amorphous SiO2 with 4.1 OH per nm², band of the rock of CH3 bonded to C (mixed with the N-C stretch of CH2 bonded to C and N; the 3rd highest in wavenumber of 4 such; 2 modes per cell) at the reacting site after the step O-H* + Hf(NEtMe)4 → O-Hf(NEtMe)3* + HNEtMe, 1.5 nm² cell by r2SCAN+rVV10 (remark: one small patch, and a learned potential made the glass; the product may have lower forms) → share of the named motion in the band 28 %